{"formula": "elementary step NH3* + O* ⟶ NH2* + OH* on O-precovered Ru(10-15) at 8.9 O per nm²", "case": "in-plane cell area 1.35 nm²", "xc": "harmonic transition-state theory on rev-vdW-DF2", "remark": "this method missed its lab check on clean surfaces' barriers; the layer rearranges into a higher form than its reference, and a lower one may exist; the search may have missed a lower arrangement of the layer", "log10(kf/s⁻¹) at 200 °C, per site at unit coverages": 1.8, "log10(kf/s⁻¹) at 300 °C, per site at unit coverages": 3.8, "log10(kf/s⁻¹) at 400 °C, per site at unit coverages": 5.2, "log₁₀(k_−1/s⁻¹), reverse step, per site with θ = 1 for each reacting adsorbate, T = 300 °C": 2.6}
{"formula": "elementary step *Al(CH3)3 + *MoF6 → *Al(CH3)3F + *MoF5 on the Mo(110) surface", "xc": "harmonic transition-state theory on r²SCAN+rVV10//rev-vdW-DF2", "remark": "the same calculation in rev-vdW-DF2 missed its lab check on barriers; an adsorbed state has a lower form, perhaps behind a barrier; only an estimate, as no saddle converged", "log10(kf/s⁻¹) at 200 °C, per site at unit coverages": 13.0, "log10(kf/s⁻¹) at 300 °C, per site at unit coverages": 13.1, "log10(kf/s⁻¹) at 400 °C, per site at unit coverages": 13.1}